First-principles data

* La3RhZn in C2/m, No. 12: r2SCAN theoretical band gap 0.0 eV
* M'-LuTaO4 in P2/c: r2SCAN 11 component of the elastic stiffness tensor in Voigt notation 335 GPa, 12 component of the elastic stiffness tensor in Voigt notation 76.4 GPa, 13 component of the elastic stiffness tensor in Voigt notation 127 GPa, 22 component of the elastic stiffness tensor in Voigt notation 132 GPa, 23 component of the elastic stiffness tensor in Voigt notation 79.2 GPa, 33 component of the elastic stiffness tensor in Voigt notation 343 GPa
* MnTi3Se6 in R-3, No. 148: r2SCAN site-resolved magnetic moment (Mn) 4.19 Bohr magnetons, site-resolved magnetic moment (Se) 0.04 Bohr magnetons
* Ca3Au2Zn3 in Cmcm: r2SCAN real dielectric function ε_1(633 nm) -8.9, imaginary permittivity ε″ at 633 nm 12
* Na6Si2Se7 in C2/c, No. 15: r2SCAN+rVV10 electron band mass 0.31 mₑ
* LaMnNiGe2 in I-4m2: r2SCAN (remark: metallic, and in good metals electrons carry most of the heat) B/G ratio 1.91, longitudinal wave velocity 4.86 km s⁻¹, transverse acoustic velocity 2.70 km s⁻¹, v_m 3.01 km s⁻¹, θ_D 339 K, minimum lattice thermal conductivity κ_min 0.82 W/(m·K)
* Nb3Ru in Fm-3m, No. 225: r2SCAN d_NN(Nb–Nb) 2.78 Å, Nb–Ru nearest-neighbor distance 2.78 Å
* NiPt8Au2 in C2/m, No. 12: r2SCAN formation enthalpy 0.0 eV per atom